{"formula": "Al2N3Sc", "sg": "P3m1, No. 156", "xc": "DFT (r2SCAN)", "density [g/cm3]": 3.61, "cohesive energy (E_coh) [eV/atom]": 5.99, "density of states at the Fermi level [per eV per atom]": 0.14}
{"formula": "Co5Rh4Zr", "sg": "P4/m, No. 83", "xc": "DFT (r2SCAN)", "density [g/cm3]": 9.98, "energy relative to the most stable decomposition products [meV atom⁻¹]": 125, "cohesive energy (E_coh) [eV/atom]": 5.29, "density of states at the Fermi level [per eV per atom]": 0.74}